Computed values

According to PBEsol, MnIr₃ (Pm3̄m, #221) has a formation enthalpy of -0.2 eV per atom.